Simulation summary

DFT (PBE) gives ilmenite-type ZnGeO₃ [#148] (-1% axial strain in the [11̄00] direction) an E_strain of 0.766 meV atom⁻¹ and a tension-positive uniaxial stress of -2.226 GPa.